First-principles data

crystal & functional & interface energy per unit area [J/m^2] \\
\hline
IrGe/AlGaN$_{2}$(000$\bar{1}$) interface & DFT (r2SCAN) & 2.17 \\
Rh on CdSe(0001) & DFT (r2SCAN) & 1.03 \\
BaSi on AlN(10-10) & DFT (r2SCAN) & 1.72 \\
Co2Si on CdSe(000-1) & DFT (r2SCAN) & 1.35 \\